| compound | symmetry | method | remark | energy of mixing from ZnS and ZnSe in the F-43m structure [meV/atom] |
|---|---|---|---|---|
| ordered ZnSe$_{0.5}$S$_{0.5}$ | P$\bar{4}$m2 | RPBE | - | 9.997 |
| ordered ZnSe$_{0.25}$S$_{0.75}$ | P$\bar{4}$3m | PBE+rVV10L+U | doubtful: it includes the strain energy of another functional's geometry | 8.571 |
| ordered ZnSe$_{0.75}$S$_{0.25}$ | P$\bar{4}$3m | WC | doubtful: it includes the strain energy of another functional's geometry | 7.222 |